DFT results

crystal  symmetry  case  method  remark  result
AgCu₆(100) slab  Immm  5.3 Å thick film  r²SCAN  -  DOS near E_F (about ±0.2 eV) 0.375 states/eV per atom
Mn4Co3Ni  P4/mmm  (110) surface, 10.0 Å film  r²SCAN  -  DOS near E_F (about ±0.2 eV) 0.600 states/eV per atom; degree of spin polarisation around E_F 39.98 %; maximum local spin moment 3.831 μB
ScTi₄Ir₅(110) slab  P4/mmm  8.3 Å thick film  HSE06  doubtful  DOS near E_F (about ±0.2 eV) 0.438 states/eV per atom
CoNi₃(101̄0) slab  R3̄m  4.2 Å thick film  r²SCAN  -  DOS near E_F (about ±0.2 eV) 1.057 states/eV per atom; degree of spin polarisation around E_F -71.44 %; maximum local spin moment 2.065 μB
AuAg₂SiSe₄(100) slab  I4̄2m  14.4 Å thick film  HSE06  -  DOS near E_F (about ±0.2 eV) 0.282 states/eV per atom
Sc7Ge2Te2  Imm2  (010) surface, 13.7 Å film  optB88-vdW  -  DOS near E_F (about ±0.2 eV) 1.185 states/eV per atom
Ca4Zn2Al  R-3m  -  PBEsol  -  DOS near E_F (about ±0.2 eV) 0.734 states/eV per atom
Mn3Fe4Co2Ni  Pmmm  (110) surface, 6.0 Å film  PBEsol  doubtful  DOS near E_F (about ±0.2 eV) 1.235 states/eV per atom; degree of spin polarisation around E_F -12.19 %; maximum local spin moment 2.700 μB
ThRuSi₃(100) slab  I4mm  4.2 Å thick film  PBEsol  -  DOS near E_F (about ±0.2 eV) 0.673 states/eV per atom
Ta₄W₃(010) slab  Cm  6.4 Å thick film  PBEsol  -  DOS near E_F (about ±0.2 eV) 1.125 states/eV per atom
La₆AgIn₅  -  thin (010)-oriented layer, approximately 8 Å thick, {110} in cubic notation, with tin replacing the outermost indium  WC  -  DOS near E_F (about ±0.2 eV) 1.285 states/eV per atom
LaZn₂GaGe(100) slab  Imm2  8.5 Å thick film  BLYP  doubtful  DOS near E_F (about ±0.2 eV) 0.473 states/eV per atom
ZrCoC(101̄0) slab  P6̄2m  10.3 Å thick film  HSE06  doubtful: the cells may be in different spin or electronic states, so their differences needn't come from the stated change  DOS near E_F (about ±0.2 eV) 0.106 states/eV per atom; degree of spin polarisation around E_F 57.87 %; maximum local spin moment 1.806 μB
IrGe(100) slab  Pnma  11.1 Å thick film  HSE06  doubtful  DOS near E_F (about ±0.2 eV) 0.368 states/eV per atom
La₅Ag₄Cu(101) slab  P4/mmm  14.5 Å thick film  HSE06  -  DOS near E_F (about ±0.2 eV) 0.710 states/eV per atom
V₅GaAl₂(100) slab  I4/mmm  3.7 Å thick film  r²SCAN  -  DOS near E_F (about ±0.2 eV) 1.217 states/eV per atom
VRhNiZn(110) slab  P4mm  3.8 Å thick film  PBEsol  -  DOS near E_F (about ±0.2 eV) 1.078 states/eV per atom
BaZnSn₂(001) slab  Cmcm  9.5 Å thick film  r²SCAN+SOC  -  DOS near E_F (about ±0.2 eV) 0.431 states/eV per atom
In₃AlP₄(112̄0) slab  R3̄m  5.7 Å thick film  r²SCAN  -  DOS near E_F (about ±0.2 eV) 0.500 states/eV per atom
Mo₄Rh₅Zn(110) slab  P4/mmm  7.7 Å thick film  HSEsol  -  DOS near E_F (about ±0.2 eV) 0.737 states/eV per atom
Fe2Al  I4/mmm  -  N12  -  DOS near E_F (about ±0.2 eV) 0.848 states/eV per atom; Fermi velocity averaged over the Fermi surface 2.914 10⁵ m/s; degree of spin polarisation around E_F -42.73 %; maximum local spin moment 2.091 μB
CsCuCoS₂(100) slab  I4̄m2  7.7 Å thick film  PBEsol  -  DOS near E_F (about ±0.2 eV) 0.653 states/eV per atom; maximum local spin moment 1.871 μB
Co₃Ag₂Cu₂(100) slab  I4mm  4.0 Å thick film  HSE06  -  DOS near E_F (about ±0.2 eV) 0.328 states/eV per atom; degree of spin polarisation around E_F -9.98 %; maximum local spin moment 2.165 μB
La₃Cu(100) slab  Imm2  9.0 Å thick film  r²SCAN+SOC  -  DOS near E_F (about ±0.2 eV) 1.176 states/eV per atom
Ti₂SnN  -  thin (112̄0)-oriented layer, thickness: approx. 8 Å, indexing: ordered cell, substitution: Ge for outermost Sn  HSE06  -  DOS near E_F (about ±0.2 eV) 0.331 states/eV per atom; degree of spin polarisation around E_F -0.64 %; maximum local spin moment 0.442 μB
BaYPt2P2  P-3m1  -  v2-sregTM  -  DOS near E_F (about ±0.2 eV) 0.225 states/eV per atom
Mo₃IrPt₂(100) slab  P2/m  4.9 Å thick film  r²SCAN  -  DOS near E_F (about ±0.2 eV) 0.747 states/eV per atom
NbV₂(101̄0) slab  P6₃/mmc  4.4 Å thick film  r²SCAN+SOC  -  DOS near E_F (about ±0.2 eV) 1.634 states/eV per atom
Ti₅CN₄(110) slab  I4/mmm  8.4 Å thick film  r²SCAN+rVV10  -  DOS near E_F (about ±0.2 eV) 0.387 states/eV per atom
Na₅GaGe₂(100) slab  P2₁/m  11.1 Å thick film  PBEsol  -  DOS near E_F (about ±0.2 eV) 0.114 states/eV per atom
La2IrAg  R-3m  -  SG4  doubtful  DOS near E_F (about ±0.2 eV) 0.400 states/eV per atom
Pd2Bi  P-62m  (10-10) surface, 20.0 Å film  r²SCAN  -  DOS near E_F (about ±0.2 eV) 0.480 states/eV per atom